Computed values

At the rev-vdW-DF2 level, the reaction ZrCpCl3* + AlI2* → ZrCpCl2* + AlClI2* on Al-terminated D023-ZrAl3(110) shows a r(Zr···Cl) of the scissile bond in the transition structure of 2.87 Å, a Cl-Al bond length in the transition state (forming bond) of 2.65 Å, an abs(ν<sub>imag</sub>) at the TS, rigid slab of 12 cm-1, a q<sub>Bader</sub>(ads) at the TS of -1.67 e and a ΔZPE‡ (forward) of -0.01 eV.